{"compound": "C10Br8N2", "space_group": "P21/c", "method": "HSE06+D3(BJ)", "average volume per atom [A^3/atom]": 20.6}
{"compound": "WRu5Si4", "space_group": "P4/mmm", "method": "r2SCAN", "ρ [g/cm³]": 10.40, "average distance from each atom to its closest neighbor [Å]": 2.503, "length of lattice vector a [Å]": 2.882, "lattice parameter c [Å]": 15.40, "average distance from the W site to its 14 nearest neighbors [Å]": 2.874}
{"compound": "CuAl2-type AgIn2", "system": "uniaxial strain ∥ [001]: +1.5%, transverse dimensions constant", "method": "HSE06", "remark": "doubtful: the k-mesh, or the interpolation on it, may be too coarse", "energy relative to the unstrained structure [meV per atom]": 1.225, "uniaxial stress (+ tensile, − compressive) [GPa]": 0.923}
{"compound": "CoMn", "space_group": "P3m1", "system": "-2.4% (10-10) biaxial strain", "method": "PBEsol+DMFT", "theoretical band gap [eV]": 0.00}
{"compound": "SrMn2Al9", "space_group": "P6/mmm", "method": "PET-OMat-S (machine-learned potential)", "remark": "doubtful: it relaxed to a cell whose proportions differ from the given one's by over 8%", "C44 [GPa]": 60.15, "Poisson's ratio (Hill)": 0.237, "longitudinal wave velocity of the polycrystalline aggregate [km s⁻¹]": 5.966, "isotropic aggregate V_S [km s⁻¹]": 3.504, "elastic Debye temperature θ_D [K]": 441.0}
{"compound": "Sn5Se6", "space_group": "R-3m", "system": "-1% biaxial strain in the (0001) plane", "method": "LDA", "mean density of states in a window of roughly ±0.4 eV centred on E_F [states/eV per atom]": 0.450}
{"compound": "Sn2PtTe6", "space_group": "P-3m1", "method": "HSEsol", "theoretical band gap [eV]": 0.00}
{"compound": "SrPdAgAsSb", "space_group": "P4/nmm", "method": "HSE06", "theoretical band gap [eV]": 0.00}
{"compound": "V4Mo3Ni", "space_group": "P4/mmm", "method": "PET-OMat-S (machine-learned potential)", "minimum optical phonon frequency ω_min at the Γ point (imaginary modes negative) [cm⁻¹]": 61.40}
{"compound": "KInC2O6", "space_group": "R-3", "method": "PBEsol", "threshold energy for strong absorption (10 per micrometer) [eV]": 4.565, "589 nm reflectivity [%]": 7.613, "n(589 nm)": 1.762, "589 nm extinction coefficient": 0.000, "n(193 nm)": 2.175, "193 nm extinction coefficient": 0.484}
{"compound": "ilmenite-type MgGeO3", "space_group": "R-3", "method": "PBEsol", "electron band mass [m₀]": 0.33}
{"compound": "SrAg3", "space_group": "P63/mmc", "method": "r²SCAN+SOC", "remark": "doubtful", "mean density of states in a window of roughly ±0.2 eV centred on E_F [states/eV per atom]": 0.303}
{"compound": "Pt8SeS7", "space_group": "P1", "system": "-1.6% uniaxial strain along [010]", "method": "HSE06", "theoretical min. direct gap [eV]": 1.217, "energy relative to the unstrained structure [meV per atom]": 2.483, "uniaxial stress (+ tensile, − compressive) [GPa]": -2.372}
{"compound": "CrMn2Al5", "space_group": "I4/mmm", "method": "r2SCAN", "remark": "doubtful", "average volume per atom [A^3/atom]": 14.3}
{"compound": "MgPdAu6", "space_group": "I4/mmm", "system": "-1.6% (001) biaxial strain", "method": "LDA", "mean density of states in a window of roughly ±0.2 eV centred on E_F [states/eV per atom]": 0.298}
{"compound": "In3NP2", "space_group": "P3m1", "system": "+0.8% (0001) biaxial strain", "method": "r2SCAN", "strain component in the direction normal to (0001) [%]": -0.460}
{"compound": "Ba2GaO4", "space_group": "I4/mmm", "method": "SevenNet-l3i5 (machine-learned potential)", "minimum optical phonon frequency ω_min at the Γ point (imaginary modes negative) [cm⁻¹]": 85.87}
{"compound": "Mg2Cd5Te7", "space_group": "R3m", "method": "r2SCAN", "direction-averaged hole mass m_h (harmonic mean) [m₀]": 0.306}
{"compound": "Ge4SiC", "space_group": "P3m1", "system": "-3% (0001) biaxial strain", "method": "HSE06", "theoretical band gap [eV]": 0.00}
{"compound": "C4H4TlI3N2", "space_group": "P-1", "method": "HSEsol+SOC", "theoretical band gap [eV]": 2.64}
{"compound": "Cr4Al11", "space_group": "P-1", "method": "rSCAN", "total magnetic moment per atom [μB per atom]": 0.33}
{"compound": "Mg3Hg4Se2Te5", "space_group": "R3m", "system": "+0.8% axial strain in the [0001] direction", "method": "HSE06", "theoretical min. direct gap [eV]": 0.547, "energy relative to the unstrained structure [meV per atom]": 0.349, "uniaxial stress (+ tensile, − compressive) [GPa]": 0.440}
{"compound": "LaPtPdAl2", "space_group": "P4/nmm", "method": "MS-PBEl", "enthalpy of formation [eV atom⁻¹]": -1.07}
{"compound": "paramontroseite VO2", "space_group": "Pnma", "system": "+2% axial strain in the [001] direction", "method": "vdW-DF-C09", "mean density of states in a window of roughly ±0.4 eV centred on E_F [states/eV per atom]": 0.515, "spin polarization P close to the Fermi level [%]": 89.40, "maximum local spin moment [μB]": 1.004}